Computed values

OFR2 run on 4H-silver, [11-20] axis strained uniaxially by -1% finished: D(E) averaged from about 0.2 eV below to about 0.2 eV above E_F = 0.270 states/eV per atom, mean Fermi speed = 13.83 10⁵ m/s, energy relative to the unstrained structure = 0.371 meV/atom, σ (uniaxial, tension positive) = -1.020 GPa
PET-OMat-S (machine-learned potential) run on In3As2Sb in P-3m1, No. 164 finished: volume = 25 Å3/atom